Simulation summary

ZnO (zinc oxide), Zn self-interstitial next to substitutional N on the O site, charge +2, spin 1/2, about C1 symmetry, nucleus: Zn with 3 O at 1.91 to 2.00 Å and 1 N at 2.20 Å, 2.2 Å from the atom with the most spin by HSE06 (remark: the isotropic part lacks core polarization) -> principal ⁶⁷Zn hyperfine value (smallest in size) -11.7 MHz, principal ⁶⁷Zn hyperfine value (middle in size) -24.3 MHz, principal ⁶⁷Zn hyperfine value (largest in size) -27.3 MHz
InGaZnO4 (IGZO) (space group No. 10), substitutional Mn on the Ga site, Ga and Zn ordered in rows, charge +1, spin 3/2, about Cs symmetry, nucleus: Zn with 4 O at 1.96 to 2.04 Å, 3.36 Å from the atom with the most spin, mean of 2 alike by HSE06 (remark: the isotropic part lacks core polarization) -> principal ⁶⁷Zn hyperfine value (smallest in size) 2.50 MHz, principal ⁶⁷Zn hyperfine value (middle in size) 2.77 MHz, principal ⁶⁷Zn hyperfine value (largest in size) 3.34 MHz
Si (silicon), substitutional Zn next to substitutional Sn, charge -1, spin 1/2, about C3v symmetry, nucleus: Zn with 3 Si at 2.33 to 2.34 Å and 1 Sn at 2.66 Å, part of the defect, 2.66 Å from the atom with the most spin by HSE06 (remark: the isotropic part lacks core polarization) -> principal ⁶⁷Zn hyperfine value (smallest in size) -2.18 MHz, principal ⁶⁷Zn hyperfine value (middle in size) -2.18 MHz, principal ⁶⁷Zn hyperfine value (largest in size) 28.2 MHz